Calculated properties

When the bound vacancy–nitrogen pair in Mo (Im-3m) (N coordination: 5 Mo, incl. E<sub>f</sub>(vacancy), N source: NH<sub>3</sub>, H<sub>2</sub> released) is calculated with PBEsol on rescaled r2SCAN geometries (remark: not checked against measurements), the solution energy E<sub>sol</sub> excluding zero-point energy is 2.54 eV and the solution energy E<sub>sol</sub> with r²SCAN ZPE is 2.13 eV.
We ran ωB97X-D3(BJ) on gaseous HfCl4(AsH3)⁺ (doublet, cation of: (arsine)tetrachlorohafnium) and found that its ZPVE is 0.812 eV.
When an O atom (bonded to 3 Ga at 1.83 to 2.15 Å) in amorphous In-Ga-Zn-O (In:Ga:Zn = 1:4:1) (melt-quench model no. 2, without defects) is calculated with r2SCAN (remark: such values missed their lab check; a learned potential made the glass), the ¹⁷O NMR quadrupolar coupling parameter C_Q is 4.55 MHz and the quadrupole asymmetry parameter η is 0.68.
We ran PBEsol on r2SCAN+rVV10 geometries on a Ruddlesden-Popper Sr<sub>2</sub>TiO<sub>4</sub> supercell (4 f.u.) in which Hf replaces 1 of the Ti atoms (zero-stress P4/m geometry, axes as in the high-symmetry RP parent cell, a ≤ b) (remark: not checked against measurements) and found that its average Born effective charge of Sr along the a axis is 2.37 e, its site-averaged b-axis Born effective charge of strontium is 2.37 e, its average dynamical effective charge of strontium in the c direction is 2.73 e, its average Born effective charge of Hf along the a axis is 6.33 e, its site-averaged b-axis Born effective charge of hafnium is 6.33 e and its average dynamical effective charge of hafnium in the c direction is 4.93 e.
When an O atom (neighbours Ga at 1.88 Å (which has 4 O), Zn at 2.00 Å (4 O), In at 2.15 Å (6 O); 3.93 Å from the defect) at an O vacancy holding two H (charge 0; as two H on metals; the missing O was bonded to 1 Ga and 2 Zn; nearest metals Zn at 1.7 Å, Ga at 2.2 Å, Zn at 2.6 Å, Zn at 3.3 Å and Ga at 3.7 Å) in amorphous InGaZnO4 of low density (5.53 g/cm³) is calculated with HSE06 ΔSCF on r2SCAN geometries (remark: not checked against measurements; a learned potential made the glass; includes a lasting rearrangement of the glass), the E<sub>B</sub>(O 1s) − ⟨E<sub>B</sub>(O 1s, defect-free film)⟩ is -0.49 eV.
We ran PBE0-D3(BJ)//ωB97X-D3(BJ) on SiH<sub>4</sub> + SiH<sub>2</sub> → Si<sub>2</sub>H<sub>6</sub> (insertion, gas phase) (remark: the same calculation in ωB97M-V missed its lab check on activation energies; part of the path wasn't followed, so the barrier may be higher) and found that its enthalpy barrier at 298 K for the singlet channel relative to the free reactants is -51.4 kJ/mol.
We ran r2SCAN+rVV10 on wurtzite ZnO with 8.33% Be on the cation sublattice ((0001) layer biaxially strained by -3%, one Zn<sub>44</sub>Be<sub>4</sub>O<sub>48</sub> quasirandom cell, no configurational averaging) (remark: not checked against measurements) and found that its square of the thickness-mode electromechanical coupling factor k<sub>t</sub> is 3.6 %.
We ran RPBE on a single Ir adatom on Rh(111) under 3% of biaxial compression (remark: not checked against measurements; functionals disagree on its spin) and found that its hopping diffusion barrier E<sub>hop</sub> along the lowest-barrier direction is 0.205 eV.
We ran rev-vdW-DF2 on CH<sub>2</sub>OH_ads → CH<sub>2</sub>_ads + OH_ads on ScSi(010) (Sc/Si-term., c < a < b) and found that its breaking C-O bond distance at the TS is 2.06 Å, its rigid-slab imaginary frequency at the first-order saddle point, given as a positive number is 405 cm^-1, its net Bader charge of the adsorbate at the transition state is -0.98 e and its ZPE correction to the forward barrier is -0.10 eV.
We ran RPBE//rev-vdW-DF2 on the elementary step SiHF* + * → SiH* + F* on TaSi<sub>2</sub>(10-12) with Si termination (remark: the surface itself rearranges) and found that its E<sub>TS</sub> − E<sub>IS</sub>, with the adsorbed reactant as initial state is 0.67 eV.
When the P–K pair (neutral atoms, isolated) (lowest unrestricted SCF solution located) is calculated with scalar-relativistic Hartree-Fock (remark: unlike r2SCAN's), the net number of unpaired spins at a separation of 2 Å is 2.
We ran r2SCAN ΔSCF on HSE06 geometries on a Si atom (bonded to 2 O at 1.62 to 1.63 Å, 1 Si at 2.33 Å and 1 Ge at 2.33 Å; 0.6 Å into the Si0.75Ge0.25 from the Si0.75Ge0.25/SiO2 interface at the channel's upper face) in a stack of Si<sub>0.75</sub>Ge<sub>0.25</sub>(001) channel strained to Si with HfO<sub>2</sub>/SiO<sub>2</sub> as gate dielectric (remark: atoms' shifts narrowly missed their lab check; one small model of the interface; the alloy is an ordered stand-in; the frozen core made Si's shifts 12% too large in test molecules) and found that its Si 2p BE shift (reference: mean peak position inside the Si<sub>0.75</sub>Ge<sub>0.25</sub>) is 1.56 eV.
When the Si–Si bond-breaking reaction between water and SiH(GeH<sub>3</sub>)<sub>2</sub>-SiH<sub>3</sub> (a cluster representing SiGe) under aqueous conditions (direct reaction in pure water with 3 more waters included explicitly, no intermediate adduct) is calculated with ωB97M-V/SMD//B3LYP-D4 (remark: this method missed its lab check; in ωB97M-V/SMD it lies below a neighboring minimum, so is no barrier from that side), the relative Gibbs energy of TS2 (3 H transfers, 25 °C, separated reactants = 0) is 127.8 kJ/mol.
We ran RPBE//rev-vdW-DF2 on the reaction of adsorbed H<sub>2</sub> with adsorbed F to form adsorbed HF and adsorbed H on ruthenium (0001) and found that its transition-state energy relative to the separately adsorbed reactants is 0.35 eV.
We ran PBE0-D3(BJ)//ωB97X-D3(BJ) on the gas-phase dissociative electron attachment e⁻ + NiCl2(OMe2) → NiCl(OMe2) + Cl⁻ (remark: not checked against measurements) and found that its thermochemical onset at 0 K is -0.12 eV.
We ran r2SCAN ΔSCF on r2SCAN+rVV10 geometries on a surface O atom (bonded to H and Hf, and to Hf of the adsorbate; donating an H bond to O; level with the adsorbate-free surface's top heavy atom) beside intact adsorbed Hf(NMe2)4 on HfO<sub>2</sub> (amorphous, 6.7 surface OH per nm²) (adsorbate coverage of 0.84 per nm²) (remark: its lab check passed, but had no case like this; one small patch, and a learned potential made the glass; at best metastable, as a reacted form is lower; a bond of the surface opens) and found that its O 1s BE (vs. E<sub>vac</sub> of the adsorbate-free surface, one-point calibration to experiment) is 535.44 eV, its oxygen 1s core-electron binding energy shift (ΔCEBE) from the same level in the substrate is 1.09 eV, its O 1s initial-state shift vs. the substrate line is 0.34 eV and its core-hole screening contribution to the O 1s BE shift relative to the substrate signal is 0.75 eV.
When the gas-phase dissociation MgClBr → MgCl + Br is calculated with PBE0-D3(BJ)//ωB97X-D3(BJ) (remark: not checked against measurements), the D_0 is 4.01 eV.
We ran B2GP-PLYP-D3(BJ)//ωB97X-D3(BJ) on the gas-phase dissociation CH2=CMeCOOMe → CH3OCO + CH3CCH2 (parent molecule: methyl methacrylate) (remark: not checked against measurements) and found that its D_0 is 4.29 eV.
When the reaction Ti(N(CH3)2)2* → Ti(CH3NCH2)(N(CH3)2)* + H* on Al-terminated Al3Ti(110) is calculated with harmonic transition-state theory on rev-vdW-DF2 (remark: this method missed its lab check on barriers; the barrier may be too low, as DFT didn't follow the whole path), the decadic logarithm of the forward rate coefficient in s⁻¹ at 200 °C is 9.0, the decadic logarithm of the forward rate coefficient in s⁻¹ at 300 °C is 9.5 and the decadic logarithm of the forward rate coefficient in s⁻¹ at 400 °C is 10.0.
We ran B2GP-PLYP-D3(BJ)//ωB97X-D3(BJ) on the gas-phase dissociative ionization e⁻ + c-C5H10 → C5H9 (SMILES [CH]1CCCC1) + H⁺ + 2 e⁻ (parent molecule: cyclopentane) (remark: this method's mean absolute error is over its lab check's limit) and found that its thermochemical onset at 0 K is 17.56 eV.
When In on Si's site next to In on Si's site in diamond cubic Si (Fd-3m) (charge -1, spin 1/2, about D3d symmetry, nucleus: Si with 4 Si at 2.33 to 2.36 Å, 3.92 Å from the atom with the most spin, mean of 12 alike) is calculated with PBEsol on HSE06 geometries (remark: the isotropic part lacks core polarization), the isotropic hyperfine constant a(²⁹Si) is 0.29 MHz and the anisotropic ²⁹Si hyperfine constant b (A∥ = a + 2b) is 0.16 MHz.
When a Pd atom occupying a Ge lattice site in ordered Ge<sub>0.25</sub>Si<sub>0.75</sub> (P-4m2) (atomically ordered alloy, growth limit most favourable to defect formation, palladium and germanium chemical potentials of -1.02 and 0 eV, respectively, measured from the elements) is calculated with r2SCAN with HSE06 band edges (remark: the defect may not keep this charge in a larger cell; not checked against measurements), the formation energy E<sub>f</sub> of the defect with charge -2 for a Fermi level at the top of the valence band is 4.19 eV.
We ran ωB97M-V//ωB97X-D3(BJ) on the gas-phase dissociation HfCp2Me2⁺ → HfCpMe2⁺ + Cp (remark: not checked against measurements) and found that its dissociation energy D_0 is 2.63 eV.
When the dissociative attachment process e + HfCl<sub>4</sub>(CO) → Cl + HfCl<sub>3</sub>(CO)⁻ in the gas phase is calculated with r2SCAN-D4//ωB97X-D3(BJ) (remark: not checked against measurements), the thermochemical onset at 0 K is 2.22 eV.
We ran PBE0-D3(BJ)//ωB97X-D3(BJ) on the gas-phase DI channel e⁻ + ClCO → 2e⁻ + CO⁺ + Cl (remark: not checked against measurements) and found that its thermochemical onset at 0 K is 14.65 eV.
We ran CCSD(T)//ωB97X-D3(BJ) on the gas-phase dissociative ionization e⁻ + SiMe2(OEt) → SiMe(OEt)⁺ + CH3 + 2 e⁻ (remark: not checked against measurements) and found that its thermochemical onset at 0 K is 10.04 eV.
We ran r2SCAN + T-matrix and Boltzmann transport on a Nb atom occupying an In lattice site in bixbyite In<sub>2</sub>O<sub>3</sub> (Ia-3) (In position of site symmetry C2, defect charge +2, defect density 1E20/cm³, electron-phonon scattering not included) (remark: this method missed its lab check on dopants that give free carriers) and found that its mean inverse phonon lifetime at 0.5 THz from the defect mass difference alone is 0.00057 ns⁻¹, its mean inverse phonon lifetime at 1 THz from the defect mass difference alone is 0.0090 ns⁻¹, its mean inverse phonon lifetime at 1.5 THz from the defect mass difference alone is 0.048 ns⁻¹, its mean inverse phonon lifetime at 2 THz from the defect mass difference alone is 0.16 ns⁻¹, its mean inverse phonon lifetime at 3 THz from the defect mass difference alone is 1.1 ns⁻¹ and its mean inverse phonon lifetime at 4 THz from the defect mass difference alone is 4.4 ns⁻¹.
We ran HSE06 on a Mo(110)/monoclinic HfO<sub>2</sub>(010)/Mo(110) heterostructure with 5.6 added O atoms per nm² and La replacing one Hf atom (monoclinic HfO<sub>2</sub> region, 10.6 Å away from the last atomic plane of the electrode at interface 2, bonded to 7×O, 9.4×10¹³ cm⁻²) (remark: one site in one model; a hybrid's energy for a metal is a doubtful reference; not checked against measurements) and found that its E^f(E<sub>F</sub> = E<sub>F</sub>,electrode) with μ_La from dhcp La and μ_Hf from hcp Hf is 1.14 eV.
When heavily doped Si (Fd-3m) with B substituting for 0.781% of the host atoms (3.9×10²⁰ cm⁻³) (neutral dopants on a regular lattice, r2SCAN cell of the dopant-free crystal, SOC off) is calculated with HSE06 on r2SCAN geometries (remark: this method missed its lab check), the hole optical mass from rigid-band filling of the pure host to the same carrier concentration is 0.350 m0 and the unscreened intraband plasma energy ħω_p of the dopant-free host with the Fermi level rigidly shifted to the same hole density is 1.23 eV.
When the Mn–La pair (neutral atoms, isolated) (head-on approach along the lowest potential curve found, at the stated c.m. energy) is calculated with scalar-relativistic ωB97M-V (remark: not checked against measurements), the distance of closest approach at 1 eV is 1.870 Å, the distance of closest approach at 3 eV is 1.717 Å, the distance of closest approach at 10 eV is 1.513 Å, the distance of closest approach at 30 eV is 1.306 Å, the distance of closest approach at 100 eV is 1.065 Å and the distance of closest approach at 300 eV is 0.850 Å.
We ran r2SCAN on a Ge dangling bond (backed by three O) near the interface of nitrided GeO2 on Ge(001) (5.1 Å into the amorphous GeO2 from interface 1) (remark: one site in one model; the same calculation in HSE06 missed its lab check) and found that its energy of the 0/-1 charge transition level above the valence-band maximum of germanium is 0.15 eV.
When the gas-phase dissociative ionization e⁻ + Si(OH)2(OEt) → Si(OH)2 + OEt⁺ (rearranged) + 2 e⁻ is calculated with ωB97M-V//ωB97X-D3(BJ) (remark: not checked against measurements), the thermochemical onset at 0 K is 8.88 eV.